* HfN [Fm-3m], on the lattice of TiN: DFT (PBE) (remark: without LO-TO splitting) highest optical phonon frequency at Γ 699 cm⁻¹
* Al3Sn [Pm-3n], fixed Zr3Sn cell: MACE-MPA-0 (machine-learned potential) (remark: without LO-TO splitting) highest optical phonon frequency at Γ 252 cm⁻¹
* NaLiTa2O6 [Fm-3m], at a pressure of 2.5 GPa: DFT (PBEsol) (remark: without LO-TO splitting) highest optical phonon frequency at Γ 1003 cm⁻¹
* ordered Cd0.25Zn0.75S [P3m1]: r2SCAN meta-GGA (remark: without LO-TO splitting) highest optical phonon frequency at Γ 344 cm⁻¹